| formula | space group | functional | density [g/cm3] | formation energy with respect to competing phases [meV per atom] | E_coh per atom [eV per atom] |
|---|---|---|---|---|---|
| Ca2MgP2 | Cmc2_1 | r2SCAN meta-GGA | 2.35 | -9 | 3.78 |